Q: What does r2SCAN give for the (2 1 0) β-FeB surface (Pnma)?
A: The work function is 5.03 eV.
When FeB (Pnma) is measured, the work function is 3.6 eV.

Task: estimate the r2SCAN result for the (011̄5) surface of Zr-W-Os compound Zr₂WOs₃ (R3̄m).
Answer: work function 4.32 eV

Q: What does r2SCAN give for the (1 0 1̄) surface of Lu-Hf compound Lu₂Hf₃ (P2₁/m)?
A: The work function is 2.77 eV.

Task: estimate the r2SCAN result for the (101̄1) surface of tantalum nitride Ta₇N₉ (P321).
Answer: work function 3.62 eV

Q: What does r2SCAN give for the (101̄4) surface of zirconium titanium carbide ZrTiC₂ (R3̄m)?
A: The work function is 4.28 eV.

Task: estimate the r2SCAN result for the (1 3 1) surface of La-Mn-Ni compound LaMn₂Ni₃ (Cmmm).
Answer: work function 3.42 eV

Q: What does r2SCAN give for the (101̄0) surface of hafnium germanide Hf₁₀Ge₇ (P3̄1m)?
A: The work function is 4.45 eV.

Task: estimate the r2SCAN result for the (111) surface of TiTaPt2 (P4/mmm).
Answer: work function 4.56 eV

Task: estimate the r2SCAN+rVV10 result for the (2 1 1) surface of lanthanum arsenide LaAs (Pm3̄m).
Answer: work function 3.62 eV

Task: estimate the r2SCAN+rVV10 result for the (1 0 1) surface of thorium protactinium carbide Th₃PaC₄ (C2/m).
Answer: work function 2.41 eV

Q: What does PBEsol give for the (101̄1) surface of hafnium iridium boride Hf₅Ir₃B (P6₃/mcm)?
A: The work function is 3.76 eV.

Q: What does r2SCAN give for the (0001) surface of scandium zirconium tin nitride ScZr₆Sn₂N₆ (R3̄m)?
A: The work function is 5.08 eV.

Task: estimate the r2SCAN result for the (0001) surface of NaTi2O3 (P-3m1).
Answer: work function 2.87 eV

Task: estimate the r2SCAN+rVV10 result for the (0 0 1) surface of cesium silver chromium telluride Cs₂AgCrTe₄ (Fddd).
Answer: work function 3.87 eV

Task: estimate the r2SCAN result for the (101̄1) surface of holmium scandium boride HoScB₄ (P6/mmm).
Answer: work function 3.39 eV

Task: estimate the r2SCAN result for the (10-12) surface of TiMoC2 (P63/mmc).
Answer: work function 4.88 eV

Q: What does r2SCAN+rVV10 give for the (0 1 2) surface of Rh-Pt compound RhPt₂ (Immm)?
A: The work function is 5.34 eV.

Task: estimate the r2SCAN result for the (0001) surface of tantalum zinc nitride Ta₂Zn₂N (P3̄m1).
Answer: work function 4.55 eV

Q: What does r2SCAN give for the (001) surface of Mg2Ti3Fe2 (I4/mmm)?
A: The work function is 3.44 eV.

Task: estimate the r2SCAN result for the (3 1 0) surface of scandium hafnium nitride ScHf₉N₁₂ (P2/m).
Answer: work function 2.40 eV

Q: What does LDA give for the (1 1 0) surface of titanium aluminum germanide TiAl₂Ge (I4̄m2)?
A: The work function is 4.18 eV.

Task: estimate the r2SCAN+D4 result for the (0001) Hf₃C₂Te₂ surface (R3̄m).
Answer: work function 4.56 eV

Task: estimate the r2SCAN result for the (1 1 1) surface of barium silver oxide Ba₂Ag₂O₅ (Pbam).
Answer: work function 5.43 eV

Q: What does r2SCAN give for the (112) surface of LuPt5Si (P4/mmm)?
A: The work function is 4.96 eV.

Q: What does r2SCAN give for the (1 0 5) surface of barium rhodium copper phosphide Ba₂Rh₂Cu₄P₅ (I4/mmm)?
A: The work function is 4.12 eV.

Task: estimate the r2SCAN result for the (100) surface of Mn2CoSn (Imm2).
Answer: work function 3.90 eV

Q: What does r2SCAN give for the (1 1 2) TiAl3-type TaPd₃ surface?
A: The work function is 4.89 eV.

Task: estimate the r2SCAN+rVV10 result for the (011̄2) surface of Ba-Sn-Bi compound BaSn₂Bi (R3̄m).
Answer: work function 3.04 eV

Q: What does r2SCAN give for the (011̄2) surface of manganese copper phosphide MnCu₃P₂ (R3̄m)?
A: The work function is 4.89 eV.

Task: estimate the r2SCAN result for the (101̄1) surface of chromium arsenide CrAs (P6₃/mmc).
Answer: work function 4.32 eV

Q: What does PBEsol give for the (10-10) surface of Zr3Ta2Ga3C (P63/mcm)?
A: The work function is 4.98 eV.

Q: What does r2SCAN+rVV10 give for the (1 0 0) surface of barium aluminum nitride Ba₃AlN₃ (P2₁/c)?
A: The work function is 1.85 eV.